## ScRhSn in P6₃/mmc
DFT (r2SCAN) results
density of states at the Fermi energy: 0.42 per eV per atom